Computed values

## MoAsF (R3m)
HSE06 results
theoretical energy gap: 1.86 eV

## (010) monoclinic CaCd2C3N6 surface (C2/m), 5.3 Å film
SCAN results
E_vac − E_CBM: 2.73 eV

## tetragonal CsKNO8I (I-4m2)
PBE results
remark: doubtful: the cell and its end members may not have kept one structure
ΔE_mix vs. I-4m2 Cs2NO8I and I-4m2 K2NO8I: -0.117 meV per atom

## (110) orthorhombic SnSi2 surface (Imma), 3.9 Å film, hydrogen-capped
PBE results
nucleus-to-nucleus film thickness excluding hydrogen atoms: 3.444 Å
shortest distance between non-H atoms: 2.349 Å

## orthorhombic InAl3AsPSb2 (Pmm2)
GW (G0W0 from PBE) results
theoretical energy gap: 1.02 eV

## (100) orthorhombic ordered Ta0.25Nb0.75N surface (Imm2), 4.4 Å film
PBEsol results
vacuum work function: 4.08 eV

## tetragonal SrCaPBr (P4/mmm), neutral bromine interstitial (Br_i), 32-atom cell, from the pure elements
PBEsol results
ΔEf: -0.76 eV

## trigonal Hf2NbCN2 (P3m1), neutral carbon interstitial (C_i), 24-atom cell, from the pure elements
MACE-MPA-0 (machine-learned potential) results
ΔEf: 4.13 eV